{"formula": "RhNiAl2", "sg": "Cm", "xc": "DFT (PBEsol)", "remark": "without LO-TO splitting", "highest Γ-point phonon frequency [cm^-1]": 380}
{"formula": "Ge4 O9 Zn1", "sg": "C2", "xc": "BLYP+D3(BJ)", "formation energy [eV per atom]": -1.53}
{"formula": "Bi2 Ge1 S1 Tl4", "sg": "I-42m", "xc": "r2SCAN meta-GGA", "remark": "without LO-TO splitting", "highest Γ-point phonon frequency [cm^-1]": 172}
{"formula": "Ca1 Cd1 Y1 Zn1", "sg": "P4mm", "xc": "DFT (PBEsol)", "mean density of states in a window of roughly ±0.2 eV centred on EF [states/eV per atom]": 0.770, "average vF [10⁵ m/s]": 3.799, "G_VRH [GPa]": 27.29, "isotropic Young's modulus in the Voigt–Reuss–Hill (VRH) scheme [GPa]": 68.81, "C11 [GPa]": 68.19, "C12 [GPa]": 37.93}
{"formula": "Pd3In", "sg": "Immm", "xc": "PBEsol+DMFT", "largest long-lived d-shell local moment in the paramagnetic state [μB]": 0.017, "max. instantaneous d moment [μB]": 0.684, "QP mass enhancement": 1.041}
{"formula": "MgMnPt2", "sg": "Pmmm", "case": "at 3 GPa", "xc": "DFT (PBEsol)", "calculated E_gap [eV]": 0.00}
{"formula": "zinc-blende HgTe", "xc": "r2SCAN meta-GGA", "maximum phonon frequency at Γ (simulation cell) [cm^-1]": 127.3}
{"formula": "Pb1 Si6 Sn1", "sg": "P-42m", "xc": "GFN1-xTB (tight binding)", "B0 [GPa]": 73}
{"formula": "Ca2 F1 P1", "sg": "Pmmn", "case": "+1% biaxial strain in the (001) plane", "xc": "DFT (PBEsol)", "lowest optical phonon frequency at Γ (imaginary shown as negative) [cm^-1]": 92.75}
{"formula": "Cd6 O8 Zr1", "sg": "Fm-3m", "xc": "HSE06 hybrid DFT", "CBM effective mass [m_e]": 0.23}
{"formula": "Al1 As1 Ga3 N3", "sg": "Pm", "xc": "DFT (PBEsol)", "volume [A^3/atom]": 13.5}
{"formula": "Al1 Fe2 Mn1", "sg": "Fm-3m", "case": "on the lattice of MnFe2Ga", "xc": "PET-OMat-S (machine-learned potential)", "remark": "without LO-TO splitting", "highest Γ-point phonon frequency [cm^-1]": 366}